Compound & Space group & Functional & Remark & Highest phonon wavenumber at q = 0 (without LO–TO splitting) [cm^-1] \\
\hline
FrAg2CuS2 & C2/m & PBEsol & without LO-TO splitting & 408 \\
Co$_2$RuSi$_2$ & R3m, #160 & PET-OMat-S (machine-learned potential) & without LO-TO splitting & 367 \\
Zr2CrAg & P4/mmm & N12 & without LO-TO splitting & 227 \\
CrIr$_2$Ge & Fm$\bar{3}$m, #225 & r2SCAN & without LO-TO splitting & 256 \\
KCu$_4$As$_3$ & P4/mmm, #123 & PET-OMat-S (machine-learned potential) & without LO-TO splitting & 208 \\
TaPt3 & Pm-3m & LDA & without LO-TO splitting & 167 \\
mercuric molybdate & P2/c, #13 & SevenNet-l3i5 (machine-learned potential) & without LO-TO splitting & 824 \\
Pb$_3$Sn$_3$S$_4$Se$_2$ & P3m1, #156 & MACE-MPA-0 (machine-learned potential) & without LO-TO splitting & 238 \\
Y$_4$CoRh$_5$Sn$_4$ & Pm, #6 & PET-OMat-S (machine-learned potential) & without LO-TO splitting & 209 \\
Zr$_7$PtSi$_8$ & Cm, #8 & PET-OMAD-S (machine-learned potential) & without LO-TO splitting & 424 \\
RbRhS$_2$ & R3m, #160 & BEEF-vdW & without LO-TO splitting & 304 \\
Pb$_6$SSe$_3$Te$_2$ & P3m1, #156 & PET-OMAD-S (machine-learned potential) & without LO-TO splitting & 194 \\